Simulation summary

Calculations on Mg$_2$AuInSe$_4$ (I-42m) with r2SCAN and r2SCAN+rVV10 yield an ordinary refractive index of 2.616 and a refractive index for polarisation parallel to the c-axis of 2.491.

With r2SCAN, we obtain for Gd3CdAlS7 (P63) a mean force-constant self-term for Gd of 108 N/m, a mean force-constant self-term for Cd of 96 N/m, a mean force-constant self-term for Al of 206 N/m and a mean force-constant self-term for S of 116 N/m.

Calculations on electron carriers in chalcopyrite CuGaS$_2$ with HSE06+SOC yield an absolute Seebeck coefficient S(T = 300 K) at doping level N = 1e+18 cm⁻³ of -287 μV K⁻¹, an absolute Seebeck coefficient S(T = 300 K) at doping level N = 1e+19 cm⁻³ of -116 μV K⁻¹ and an absolute Seebeck coefficient S(T = 300 K) at doping level N = 1e+20 cm⁻³ of -31 μV K⁻¹.

Calculations on Cu$_2$O$_3$ (Ia-3) with r2SCAN yield a per-axis rms displacement of Cu atoms from equilibrium at 298 K of 0.071 angstrom and a per-axis rms displacement of O atoms from equilibrium at 298 K of 0.083 angstrom.

With r2SCAN+rVV10, we obtain for PS$_2$F (Pnna) (at T = 300 K) a lattice contribution to the thermal conductivity parallel to a of 5.3 W m-1 K-1.

Calculations on p-type carriers in LaGaOSe$_2$ (Pca2$_1$) with HSE06+SOC yield a peak thermoelectric power factor per relaxation time at 300 K of 3.3 ×10¹⁰ W/(m K² s), a peak thermoelectric power factor per relaxation time at 600 K of 11 ×10¹⁰ W/(m K² s) and a peak thermoelectric power factor per relaxation time at 900 K of 20 ×10¹⁰ W/(m K² s).

With HSE06, we obtain for electrons in CeHf7O16 (P-1) (remark: The electrons are so heavy that they may hop rather than move in bands, which the calculation assumes) a peak thermoelectric power factor per relaxation time at 300 K of 0.44 ×10¹⁰ W/(m K² s), a peak thermoelectric power factor per relaxation time at 600 K of 0.39 ×10¹⁰ W/(m K² s) and a peak thermoelectric power factor per relaxation time at 900 K of 0.32 ×10¹⁰ W/(m K² s).

With r2SCAN+U, we obtain for Ba$_3$MnNb$_2$O$_9$ (P-3m1) (at T = 600 K) a lattice contribution to the thermal conductivity parallel to a of 2.3 W m-1 K-1, a κ$_{ph}$ ∥ b of 2.3 W m-1 K-1 and a phonon thermal conductivity parallel to c of 1.9 W m-1 K-1.

Calculations on In$_3$GeO$_6$ (Cmc2$_1$) with r2SCAN yield a first-neighbor distance r(Ge–O) of 1.77 angstrom and a first-neighbor distance r(In–O) of 2.17 angstrom.

Calculations on CuAu-ordered CuAlS$_2$ with r2SCAN (remark: signs depend on the cell's orientation) yield a piezoelectric charge coefficient d15 of -1.6 pC/N and a piezoelectric charge coefficient d31 of -1.1 pC/N.

With r2SCAN, we obtain for LaInF6 (Fm-3m) an electron Fröhlich parameter α$_e$ of 5.67, a hole Fröhlich coupling constant of 9.65 and an average longitudinal optical (LO) phonon energy of 43 meV.

Calculations on Cs3PuO4(OH)2·3H2O (C2/c) with r2SCAN yield a per-axis rms displacement of Cs atoms from equilibrium at 0 K of 0.049 angstrom, a per-axis rms displacement of Pu atoms from equilibrium at 0 K of 0.033 angstrom, a per-axis rms displacement of O atoms from equilibrium at 0 K of 0.075 angstrom and a per-axis rms displacement of H atoms from equilibrium at 0 K of 0.139 angstrom.

Calculations on holes in MgHgTe2 (P-4m2) with r2SCAN+SOC (remark: The undoped crystal's own electrons and holes change the coefficient by 10 μV/K or more up to 10¹⁸ per cm³ at 900 K, and the second set's often at heavier doping and lower temperature too. Those values hang on the gap, and on giving electrons and holes the same relaxation time. r2SCAN usually makes a gap too narrow. HSE06 gives these bands a gap of 1.13 eV) yield an absolute Seebeck coefficient S(T = 600 K) at doping level N = 1e+18 cm⁻³ of 586 μV K⁻¹, an absolute Seebeck coefficient S(T = 600 K) at doping level N = 1e+19 cm⁻³ of 390 μV K⁻¹, an absolute Seebeck coefficient S(T = 600 K) at doping level N = 1e+20 cm⁻³ of 205 μV K⁻¹ and an absolute Seebeck coefficient S(T = 600 K) at doping level N = 1e+21 cm⁻³ of 75 μV K⁻¹.

Calculations on Co2O(PO4) (C2/c) with r2SCAN+U and HSE06 yield a high-frequency dielectric constant of 4.63, a lattice contribution to the permittivity ε$_{latt}$ of 10.7, a refractive index of 2.15, a birefringence of 0.412, a sub-bandgap reflectance of 0.133 and an optical polarizability of 11.3 Å³ per formula unit.

Calculations on electron carriers in EuGe2-type CaSi$_2$ with r2SCAN+SOC (remark: The undoped crystal's own electrons and holes change the coefficient by 10 μV/K or more up to 10²¹ per cm³ at 300 K, up to 10²¹ at 600 K and up to 10²¹ at 900 K, and the second set's often at heavier doping and lower temperature too. Those values hang on the overlap, and on giving electrons and holes the same relaxation time. r2SCAN can close a real gap) yield an absolute Seebeck coefficient S(T = 600 K) at doping level N = 1e+18 cm⁻³ of -22 μV K⁻¹, an absolute Seebeck coefficient S(T = 600 K) at doping level N = 1e+19 cm⁻³ of -22 μV K⁻¹, an absolute Seebeck coefficient S(T = 600 K) at doping level N = 1e+20 cm⁻³ of -22 μV K⁻¹ and an absolute Seebeck coefficient S(T = 600 K) at doping level N = 1e+21 cm⁻³ of -23 μV K⁻¹.

Calculations on Bi$_3$ScMo$_2$O$_{12}$ (C2/c) with r2SCAN yield a high-frequency dielectric constant of 5.08, a lattice contribution to the permittivity ε$_{latt}$ of 20.0, a refractive index of 2.25, a birefringence of 0.070, a sub-bandgap reflectance of 0.149 and an optical polarizability of 35.0 Å³ per formula unit.